We ran PBE0 on stannite Cu2HgGeTe4 (I-42m) and found that its calculated smallest direct gap is 1.015 eV.
We ran mBEEF on ordered Sr0.75Ca0.25O (No. 221) (uniaxial strain ∥ [001]: +1%) and found that its calculated smallest direct gap is 4.032 eV.
We ran DD-RSH-CAM on TlSbF6 (No. 166) and found that its calculated smallest direct gap is 8.155 eV.
We ran DFT-HSE06 on InGa3PAs3 (No. 25) and found that its calculated smallest direct gap is 1.159 eV.
When Zn6S2TeSe3 (P1) (-0.75% uniaxial strain along [001]) is calculated with mBEEF, the calculated smallest direct gap is 2.099 eV.
We ran WC on Cs3TaO8 (No. 121) and found that its calculated smallest direct gap is 3.307 eV.
When KCu3Se2 (No. 164) is calculated with mBJ, the calculated smallest direct gap is 2.095 eV.
When Sb2STeSe (P2/m) is calculated with DFT-r2SCAN (remark: doubtful: the gap is so narrow that the bands may be crossed or inverted), the calculated smallest direct gap is 0.076 eV.